Calculated properties

Within DD-RSH-CAM, a Ta_Sb center in rhombohedral Sb2Te3 (space group R-3m) (remark: an unsure finite-size correction; spin-orbit coupling matters here, and is left out; less sure for a partly filled d or f shell; a charge may not be stable; this method missed its lab check) is found to have a (2+/+) CTL above the VBM of 0.17 eV and a (2+/+) CTL below the CBM of 0.11 eV.
BOC(CH3)(CHC(CH3)(O))* → acac* + B* on the Ir(211) surface (acac: acetylacetonate) was studied in harmonic transition-state theory on r2SCAN+rVV10//rev-vdW-DF2 (remark: the same calculation in rev-vdW-DF2 missed its lab check on barriers), where its log10(k1/s⁻¹), forward step, T = 200 °C equals 1.3, its log10(k1/s⁻¹), forward step, T = 300 °C equals 3.4, its log10(k1/s⁻¹), forward step, T = 400 °C equals 4.9 and its common logarithm of the rate constant of the back reaction in s⁻¹ per site, at 300 °C and unit coverages equals 3.5.
a cyclopentadienyl (Cp) adlayer on Al/Ni-terminated NiAl(110) (supercell area of 1.64 nm²) was studied in rev-vdW-DF2 (remark: not checked against measurements), where its mean energy of formation per adsorbate from CH4(g) and H2(g) at 5.5 per nm² equals 6.39 eV.
A Ca_In center in bixbyite In2O3 (space group Ia-3) (In position of site symmetry C2, defect charge -1, defect density 1E20/cm³, electron-phonon scattering not included) was studied in PBEsol (partly with r2SCAN force constants) + T-matrix and Boltzmann transport (remark: the same calculation in r2SCAN missed its lab check on dopants that give free carriers), where its lattice thermal conductivity at room temperature with defect scattering from the mass difference only equals 12.4 W/(m·K).
The reaction [C2H5S2]* + MoO2Cl2 → Cl* + [C2H5S2]MoO2Cl at a full inhibitor layer of 1,2-ethanedithiol (bound by ethanedithiol + OH* → C2H5S2* + H2O; 2.7 per nm²), less one molecule per cell, on a-Al2O3 (7.2 OH/nm²) (1.11 nm² supercell, gas pressure 10 Pa) was studied in transition-state theory on ωB97M-V//r2SCAN+rVV10 (remark: not checked against measurements; one patch of a glass that a learned potential made; the slab has a lower form; with estimated vibrations), where its log10 of the site-normalized net reaction rate in s⁻¹ at 250 °C, with competing channels neglected equals 3.9, its log10 of the site-normalized net reaction rate in s⁻¹ at 400 °C, with competing channels neglected equals 3.0 and its log10 of the site-normalized net reaction rate in s⁻¹ at 550 °C, with competing channels neglected equals 2.2.
Within ωB97M-V//ωB97X-D3(BJ), the gas-phase dissociative ionization e⁻ + SiFBr2 → SiBr2⁺ + F + 2 e⁻ (remark: not checked against measurements) is found to have a thermodynamic threshold energy at 0 K of 13.78 eV.
Within ωB97M-V/SMD//B3LYP-D4, the first intermediate in the aqueous cleavage of the Si-N bond of Si(NHSiH3)2(OH)-NHSiH3 (a cluster model of silicon nitride) by water (helped by H2PO4⁻) (3 further explicit waters, etchant at 1 mol/L, associative path; at this point: adduct) is found to have a Si-N Wiberg bond order (bond to the leaving group) of 0.38, a partial charge on the central Si from IAO population analysis of 1.75 e and a partial charge on the leaving nitrogen from intrinsic atomic orbital analysis of -0.93 e.
Within rev-vdW-DF2, tantalum deposition via Ta(CH3O)5(g) + 5 AlI3(g) → Ta(s) + 5 Al(CH3O)I2(g) + 5/2 I2(g) (remark: this method missed its lab check, putting depositions too far uphill) is found to have a reaction energy (electronic) of 4.49 eV, a ΔG at 200 °C with each gas at 1 bar of 3.24 eV, a ΔG at 300 °C with each gas at 1 bar of 2.98 eV and a ΔG at 400 °C with each gas at 1 bar of 2.73 eV.
A Ta atom (bonded to 5 N, and to O of the surface) of intact adsorbed Ta(NMe2)5 on a-InGaZnO4 (6.9 OH/nm²) (θ = 0.86 nm⁻²) was studied in r2SCAN on r2SCAN+rVV10 geometries (remark: one small patch, and a learned potential made the glass; the surface is metastable, as it has a lower form; at best metastable, as a reacted form is lower), where its initial-state Bader charge of Ta (no core hole) equals 2.66 e, its Q_Bader of Ta (final state, incl. core-hole charge) equals 2.37 e and its increase in the adsorbate's Bader electron population with the core hole (an overestimate of the charge transfer) equals 0.19.
the gas-phase reaction Si(CH3)3(OCH3) + SiH3NHSiH3 → Si(CH3)3(N(SiH3)2) + CH3OH (second reactant: a molecular model of an imide bridge; surface modeled: silicon nitride) was studied in transition-state theory with Eckart tunneling on ωB97M-V//ωB97X-D3(BJ) (remark: not checked against measurements), where its log₁₀ reaction probability per collision (100 °C, high-pressure limit) equals -29.3, its log₁₀ reaction probability per collision (200 °C, high-pressure limit) equals -24.6, its log₁₀ reaction probability per collision (300 °C, high-pressure limit) equals -21.5 and its log₁₀ reaction probability per collision (400 °C, high-pressure limit) equals -19.3.
The reaction [C5H7O2]* + Ru(EtCp)(dmpd) → dmpd* + [C5H7O2]Ru(EtCp) (Ru(EtCp)(dmpd) = (2,4-dimethylpentadienyl)(ethylcyclopentadienyl)ruthenium) at a full inhibitor layer of acetylacetone (enol) (bound by Hacac + NH2* → C5H7O2* + NH3; 3.4 per nm²), less one molecule per cell, on amorphous Si3N4 with 4.3 NH2 and 4.3 NH per nm² (1.16 nm² cell, gas at 10 Pa) was studied in transition-state theory on rev-vdW-DF2//r2SCAN+rVV10 (remark: not checked against measurements; crowded by its periodic images; from a constrained structure, not a true saddle; its edge-sharing tetrahedra may be unusually reactive; one patch of a glass that a learned potential made; the slab has a lower form; with estimated vibrations), where its log10 of the rate constant from the adsorbed state in s⁻¹ at 250 °C equals -53.6.
Within r2SCAN ΔSCF, an O atom (neighbours Zn at 1.90 Å (which has 4 O), Zn at 1.96 Å (4 O), Zn at 1.97 Å (3 O), In at 2.19 Å (6 O); H at 2.14 Å; 2.02 Å from the defect) at an O vacancy holding one H (charge -1; as H on metal; the missing O was bonded to 1 Ga and 2 Zn; nearest metals Zn at 1.6 Å, Ga at 1.6 Å, Zn at 2.2 Å, Zn at 2.6 Å and In at 3.3 Å) in amorphous 2:1:1 indium-gallium-zinc oxide (remark: not checked against measurements; a learned potential made the glass; the structure isn't a minimum in HSE06; it may ionize in a larger cell; metals trap two of the electrons, and in HSE06 such forms are almost never as stable as charge +1; without the cell's charged background, about 0.2 eV higher per unit of positive charge) is found to have a ΔEB(O 1s) with respect to the pristine-film O average of -0.45 eV.
decomposition of adsorbed Al(CH3)Cl to adsorbed AlCl and adsorbed CH3 on the W(110) surface was studied in harmonic transition-state theory on RPBE//rev-vdW-DF2 (remark: a bond is so stretched that an adsorbate may be little more than its pieces; the barrier may be far too high, as the path may not begin at the reactant's lowest pose), where its log10(k1/s⁻¹), forward step, T = 200 °C equals 7.4, its log10(k1/s⁻¹), forward step, T = 300 °C equals 8.2 and its log10(k1/s⁻¹), forward step, T = 400 °C equals 8.8.
Within r2SCAN+rVV10, the reaction Si-H* + Hf(MeCp)2Me2 → Si-Hf(MeCp)2Me* + CH4 (Hf(MeCp)2Me2 = dimethylbis(methylcyclopentadienyl)hafnium) on Si(100)-2×1:H, with a single H on every dimer atom (surface cell area 1.18 nm²) (remark: this method missed its lab check on barriers; crowded by its periodic images) is found to have a surface reaction barrier starting from the adsorbed state of 1.02 eV.
Within r2SCAN-D4//ωB97X-D3(BJ), dissociative ionization of gas-phase WFCl4 by electron impact to give WFCl3⁺ + Cl + 2e⁻ (remark: not checked against measurements) is found to have a thermodynamic threshold energy at 0 K of 11.28 eV.
The reaction [C2H3O2]H* + Ru(EtCp)2 → [C2H3O2]Ru(EtCp)* + EtCpH (Ru(EtCp)2 = bis(ethylcyclopentadienyl)ruthenium) at a full inhibitor layer of acetic acid (bound by AcOH + OH* → C2H3O2* + H2O; 3.9 per nm²), less one molecule per cell, on a-Ta2O5 (4.7 OH/nm²) (surface cell area 1.27 nm²) was studied in ωB97M-V//r2SCAN+rVV10 (remark: not checked against measurements; from a constrained structure, not a true saddle; one patch of a glass that a learned potential made; the slab has a lower form), where its energy of the transition state with respect to the separated reactants equals 1.10 eV and its surface reaction barrier starting from the adsorbed state equals 2.68 eV.